COOH adsorbed on Ru(0001) precovered with 1.9 chd per nm², 1.59 nm² cell, chd: 1,3-cyclohexadiene
functional: optB88-vdW//rev-vdW-DF2
remark: the same calculation in rev-vdW-DF2 missed its lab check on clean surfaces
formation energy (against H2O(g), CH4(g) and H2(g)): 0.95 eV

AlSc (space group Pm-3m), Cr diffusion via vacancies, occupying the Sc lattice site, associated with a missing Sc atom
functional: optB86b-vdW on r²SCAN geometries
remark: the same calculation in r2SCAN missed its lab check; the whole cell distorts, so it may depend on the cell's size; an upper bound
activation energy of diffusion at a fixed vacancy concentration: 1.45 eV